Calculated properties

## Mg2SrZn9 (C2/m, #12)
EV93 results
density of states within about 0.4 eV of the Fermi level: 0.291 states/eV per atom

## SnTe4Zr (Imma, #74), neutral Sn monovacancy (VSn), 24-site supercell
LDA results
density of states within about 0.4 eV of the Fermi level: 0.631 states/eV per atom

## Co5CuTi6 (Immm, #71), Pt at the Co position (PtCo) (site 2 of 3), 1 in every 10 substituted
GGA-PBEsol results
remark: doubtful: it relaxed to a cell whose proportions differ from the given one's by over 8%
density of states within about 0.4 eV of the Fermi level: 1.134 states/eV per atom
spin polarisation near the Fermi level: 11.07 %
net spin moment of the cell: 6.207 μB
largest spin moment on one atom: 0.882 μB

## CaCu4In (F-43m, #216), neutral N interstitial defect (N_i), 24-site supercell
GGA-PBEsol results
density of states within about 0.4 eV of the Fermi level: 0.390 states/eV per atom